DFT results

* cubic gallium(III) arsenide (GaAs) [F-43m], germanium on the gallium sublattice at the As-core 90° Shockley partial dislocation, Burgers vector 1/6⟨112⟩, line along ⟨110⟩, glide plane (111), core structure: glide set, with the double-period reconstruction, one defect per 16.0 Å of line: r2SCAN distance between germanium and its closest atom in the bulk, charge +1 2.46 angstrom, Löwdin charge of Ge in the bulk, charge state +1 0.25 e